DFT results

Ni3Fe [R-3m], (11-20) surface, 3.7 Å film
functional: r2SCAN
density of electronic states g(E) within roughly 0.2 eV on either side of the Fermi level: 0.824 states/eV per atom
spin polarisation in the vicinity of the Fermi level: -62.92 %
highest spin moment of any atom: 3.170 μB

HfTi2C2 [R-3m], (11-20) facet, 6.3 Å slab
functional: SOGGA
density of electronic states g(E) within roughly 0.2 eV on either side of the Fermi level: 0.881 states/eV per atom

FeB4 [P63/mmc], (10-10) facet, 9.9 Å slab
functional: BEEF-vdW
density of electronic states g(E) within roughly 0.2 eV on either side of the Fermi level: 0.350 states/eV per atom
spin polarisation in the vicinity of the Fermi level: -7.60 %
highest spin moment of any atom: 1.514 μB

Sc4TiIr5 [P4/mmm], (110) surface, 8.7 Å film
functional: HSEsol
density of electronic states g(E) within roughly 0.2 eV on either side of the Fermi level: 0.491 states/eV per atom

LaRhPdSi2 [I-4m2], (100) facet, 8.3 Å slab
functional: MS-B86bl
density of electronic states g(E) within roughly 0.2 eV on either side of the Fermi level: 0.472 states/eV per atom

WRu2Zn [P4/mmm], (110) facet, 8.6 Å slab
functional: r2SCAN+D3(BJ)-ATM
density of electronic states g(E) within roughly 0.2 eV on either side of the Fermi level: 0.581 states/eV per atom

CuClI [P-1]
functional: HSEsol
remark: doubtful: the run may have ended in a false, metastable or unconverged electronic or spin state
density of electronic states g(E) within roughly 0.2 eV on either side of the Fermi level: 0.378 states/eV per atom

Ta8Mo [I4/mmm], (110) facet, 13.9 Å slab
functional: r2SCAN+rVV10+SOC
density of electronic states g(E) within roughly 0.2 eV on either side of the Fermi level: 1.213 states/eV per atom